[MS-PBEl] (100)-oriented NiCu2Al surface (space group I-4m2, #119), 9.1 Å film (remark: doubtful: it includes the strain energy of another functional's geometry): specific surface energy = 1.88 J/m²
[r2SCAN meta-GGA] Ba6Pd2Zn, (11-20) film, about 8 Å thick (on the ordered crystal's own axes), with Sr for the outermost Ba: WF = 2.38 eV
[PBEsol+U] ZnMnAsO (space group P4mm, #99): largest atomic spin magnetic moment = 4.362 Bohr magnetons
[HSE06 hybrid DFT] (100)-oriented LaAuZn2Ge surface (space group I4mm, #107), 8.5 Å film: theoretical band gap = 0.00 eV
[PET-MAD-S 1.6 (machine-learned potential)] La2Cu2GeSn (space group P-6m2, #187): elastic tensor component C44 = 37.87 GPa, ν_H = 0.274, longitudinal wave speed c_L in a polycrystal = 4.055 km s⁻¹, S-wave velocity of the polycrystalline material = 2.264 km s⁻¹, Debye temperature Θ_D from the average sound velocity = 261.6 K
[rev-vdW-DF2] Al2Ga6TeS5Se2 (space group Cm, #8): ΔE_mix vs. P3m1 AlGa3Te3Se and P3m1 AlGa3S3Se = 14.74 meV per atom
[SCAN] Au3O2 (space group R-3m): DOS within ~0.4 eV of E_F = 0.384 states/eV per atom
[r2SCAN meta-GGA] Hf2PSe (space group R3m): formation enthalpy = -1.29 eV atom⁻¹
[optPBE-vdW] Ba2ZnAl7 (space group P-4m2, #115), neutral Al_i defect, 40-atom cell, from the pure elements (remark: doubtful: it includes the strain energy of another functional's geometry): E_form = 1.51 eV
[HSE06 hybrid DFT] Cd4Al6O12Te (space group I-43m), neutral Cd interstitial, 46-atom cell, from the pure elements (remark: doubtful: it includes the strain energy of another functional's geometry): E_form = 2.67 eV
[HSEsol] GaAl2As3 (space group Cmc2_1, #36): theoretical band gap = 1.94 eV
[WC] ScZnIn2, (001) film, about 7 Å thick ({0001} on the underlying hexagonal axes): WF = 3.98 eV
[mBEEF] B-niobium(V) oxide, Ge_Nb defect, 1 in 8: total magnetic moment per cell = 1 Bohr magnetons, largest atomic spin magnetic moment = 0.715 Bohr magnetons
[rVV10] ZrTa3C4 (space group I4/mmm, #139), neutral Zr_Ta defect (site 2 of 2), 40-atom cell: DOS within ~0.4 eV of E_F = 0.291 states/eV per atom
[r2SCAN-L] HgGeF6 (space group R-3), neutral F vacancy, 32-atom cell, from the pure elements (remark: doubtful: it includes the strain energy of another functional's geometry): E_form = 3.77 eV
[HSE06 hybrid DFT] TaWMoP3 (space group R3), neutral W vacancy, 24-atom cell: DOS within ~0.4 eV of E_F = 0.270 states/eV per atom
[WC] Ni2AgCuAl6 (space group P3m1, #156): DOS within ~0.4 eV of E_F = 0.211 states/eV per atom
[HSE06 hybrid DFT] MgLa3Al (space group Cmcm) (remark: doubtful: it includes the strain energy of another functional's geometry): formation enthalpy = -0.23 eV atom⁻¹
[HSE06 hybrid DFT] RbDyO2 (space group R-3m): theoretical band gap = 0.00 eV
[DFT (PBEsol)] Ru2CoNi (space group R-3m), (11-20) surface, 6.5 Å film: specific surface energy = 2.95 J/m²
[r2SCAN+rVV10] SrMgPdGe2 (space group I-4m2), (100) surface, 4.3 Å film: specific surface energy = 1.06 J/m²
[HSE12s] Sc4CuTe (space group P21/m), S substituting for Te, 1 in 4: DOS within ~0.4 eV of E_F = 0.703 states/eV per atom
[DFT-LDA] CoAsTe (space group P213), (001) surface, 5.9 Å film: ionization potential (IP) = 4.82 eV
[DFT (PBEsol)] La2Au3Ag (space group Fmmm, #69), Hg_Au defect (site 1 of 2), 1 in 18: substitution energy = 0.13 eV
[r2SCAN meta-GGA] Ca2MoO5 (space group C2) (remark: doubtful): m_e* = 3.39 m_0
[HSE06 hybrid DFT] (11-20)-oriented La5As4Bi surface (space group R-3m, #166), 4.4 Å film (remark: doubtful: it includes the strain energy of another functional's geometry): specific surface energy = 0.89 J/m²
[vdW-DF2] Au7ZnIn2Sb2 (space group Fmmm, #69), Ni_Au defect (6-fold site), 1 in 14: DOS within ~0.4 eV of E_F = 0.379 states/eV per atom
[r2SCAN meta-GGA] (101)-oriented Sc2HfIr3 surface (space group P4/mmm, #123), 11.9 Å film: avg. NN distance r_NN = 2.693 Å, slab thickness between the outermost nuclei = 10.92 Å, shortest interatomic contact = 2.567 Å
[r2SCAN meta-GGA] Ba2Pd3AgIn4 (space group C222, #21), Pb_In defect (site 2 of 3), 1 in 12: DOS within ~0.4 eV of E_F = 0.537 states/eV per atom
[r2SCAN+rVV10+SOC] Ti2Ru2NiAl (space group P3m1, #156), neutral Al_Ti defect (next to 3 Al, 3 Ni, 5 Ru and 3 Ti), 36-atom cell, from the pure elements (remark: doubtful: it includes the strain energy of another functional's geometry): E_form = -0.38 eV
[DFT-LDA] Ba2BiSbO6 (space group C2/m, #12): ΔE_mix vs. C2/m BaBiO3 and C2/m BaSbO3 = -108.6 meV per atom
[HSE06 hybrid DFT] (11-20)-oriented Mn4ZnGaC2 surface (space group P-6m2, #187), 4.3 Å film: DOS within ~0.2 eV of E_F = 0.317 states/eV per atom, DOS spin polarization near E_F = -5.99 %, largest atomic spin magnetic moment = 3.285 Bohr magnetons